Calculations on Bi substituting for Mo in Mo3Te4 in R-3 (1 in 12) with DFT-HSE06 (remark: doubtful: it includes the strain energy of another functional's geometry) yield a substitution energy of 2.66 eV. With SevenNet-0 (machine-learned potential), we obtain for In substituting for Tl (site 1 of 2) in RbLaTl2I6 in R3 (1 in 6) a substitution energy of 0.44 eV. With r²SCAN+D3(BJ), we obtain for W substituting for Pt in Ti3Pt in Pm-3n (1 in 8) a substitution energy of 3.27 eV. With BEEF-vdW, we obtain for Nb incorporated on the Pt sublattice (Nb_Pt) (11-fold site) in Pt₂Ge in P31m (1 in 18) (remark: doubtful: it includes the strain energy of another functional's geometry) a substitution energy of 0.17 eV. With PET-OMat-S (machine-learned potential), we obtain for Mg incorporated on the Hf sublattice (Mg_Hf) in HfB₂ in P-3m1 (1 in 18) a substitution energy of 2.82 eV. With DFT (LDA), we obtain for Bi substituting for Te in Cu3NiTe4 in P-43m (1 in 16) (remark: doubtful: it includes the strain energy of another functional's geometry) a substitution energy of 0.70 eV. With optB88-vdW, we obtain for Al substituting for Zn in Mg5Zn in Pmmm (1 in 12) (remark: doubtful: it includes the strain energy of another functional's geometry) a substitution energy of 0.20 eV. With MACE-MPA-0 (machine-learned potential), we obtain for Cs substituting for Ba in BaSn2Ge2 in I4/mmm (1 in 5) a substitution energy of 1.07 eV. Calculations on Ga incorporated on the In sublattice (Ga_In) (site 2 of 4) in In₇P₅As₂ in I-4m2 (1 in 14) with r²SCAN+SOC (remark: doubtful: it includes the strain energy of another functional's geometry) yield a substitution energy of -0.10 eV. Calculations on Sb incorporated on the Se sublattice (Sb_Se) (next to 3 Cu and 1 Ta) in Cu₆TaNbSe₈ in I-4m2 (1 in 16) with DFT-HSE06 (remark: doubtful: it includes the strain energy of another functional's geometry) yield a substitution energy of 2.42 eV. Calculations on Bi incorporated on the As sublattice (Bi_As) (site 1 of 3) in B₆PAs₃Sb₂ in P3m1 (1 in 12) with BEEF-vdW (remark: doubtful: it includes the strain energy of another functional's geometry) yield a substitution energy of 2.19 eV. Calculations on Hg incorporated on the Au sublattice (Hg_Au) (site 1 of 2) in La₂Au₃Ag in Fmmm (1 in 18) with DFT-PBEsol yield a substitution energy of 0.13 eV. Calculations on Nb substituting for Ta in ScTaFe4 in F-43m (1 in 4) with MS-B86bl (remark: doubtful: it includes the strain energy of another functional's geometry) yield a substitution energy of 0.08 eV. Calculations on Ru incorporated on the Si sublattice (Ru_Si) (site 1 of 2) in kyanite (Al₂SiO₅) (1 in 4) with SevenNet-0 (machine-learned potential) yield a substitution energy of 7.74 eV. Calculations on Al substituting for Zn in LiZn2GaS4 in I-42m (1 in 8) with r²SCAN+rVV10+SOC yield a substitution energy of 1.33 eV. With r²SCAN+rVV10, we obtain for I incorporated on the S sublattice (I_S) (site 1 of 4) in 8H-ZnS (1 in 32) a substitution energy of 2.84 eV. With DFT-PBEsol, we obtain for Al incorporated on the Ga sublattice (Al_Ga) (site 1 of 3) in Sr₂Pt₃AuGa₄ in C222 (1 in 12) a substitution energy of -0.24 eV. With DFT-PBEsol, we obtain for As incorporated on the P sublattice (As_P) (site 2 of 4) in InAl₅P₄Sb₂ in P1 (1 in 12) a substitution energy of 0.15 eV. With DFT-PBEsol, we obtain for As incorporated on the S sublattice (As_S) (site 2 of 3) in Ba₂Sn₃S₈ in C2/m (1 in 16) a substitution energy of 2.05 eV. With DFT-HSE06, we obtain for Sb substituting for Si in ZrNi2Si2 in I4/mmm (1 in 10) a substitution energy of 1.43 eV. With rev-vdW-DF2, we obtain for Br incorporated on the Te sublattice (Br_Te) (site 1 of 2) in Hf₄SnSe₈Te₂ in P3m1 (1 in 6) (remark: doubtful: it includes the strain energy of another functional's geometry) a substitution energy of -1.02 eV. With DFT-r2SCAN, we obtain for Zn substituting for Au (site 3 of 3) in Ba2AgAu4Sb3 in C222 (1 in 12) a substitution energy of 0.45 eV. With DFT-r2SCAN, we obtain for Ti incorporated on the Hf sublattice (Ti_Hf) in Hf₄AlP in P4/mcc (1 in 16) a substitution energy of 0.23 eV. With r²SCAN+SOC, we obtain for P incorporated on the S sublattice (P_S) in Sc₄NS in C2/m (1 in 6) (remark: doubtful: it includes the strain energy of another functional's geometry) a substitution energy of 1.01 eV. Calculations on Mg incorporated on the Al sublattice (Mg_Al) in AlSBr in C2/m (1 in 12) with r²SCAN+D3(BJ) yield a substitution energy of 1.03 eV. Calculations on Al incorporated on the Ga sublattice (Al_Ga) (site 2 of 5) in Rh₃Ga₅ in P-1 (1 in 20) with DFT-r2SCAN yield a substitution energy of -0.52 eV. With MACE-MPA-0 (machine-learned potential), we obtain for Ca incorporated on the Sr sublattice (Ca_Sr) in Sr₂IrAuC in P4/mmm (1 in 12) a substitution energy of -0.10 eV. With SevenNet-0 (machine-learned potential), we obtain for Au substituting for Pd in MgPd2Ag in P4/mmm (1 in 16) a substitution energy of 0.10 eV. Calculations on Al incorporated on the Ge sublattice (Al_Ge) in Sc₃CoIn₃Ge₂ in P31m (1 in 6) with PET-OMAD-S (machine-learned potential) yield a substitution energy of 0.69 eV. With DFT-PBEsol, we obtain for Zn incorporated on the Ni sublattice (Zn_Ni) in gamma′-Ni₃Al in Pm-3m (1 in 24) a substitution energy of -0.11 eV. With BEEF-vdW, we obtain for La incorporated on the Hf sublattice (La_Hf) in Hf₂TiSe₄Te₂ in C2/m (1 in 6) (remark: doubtful: it includes the strain energy of another functional's geometry) a substitution energy of -0.17 eV. Calculations on W incorporated on the Mo sublattice (W_Mo) (site 2 of 4) in TaMo₁₅ in Pm-3m (1 in 30) with DFT-r2SCAN yield a substitution energy of 0.00 eV.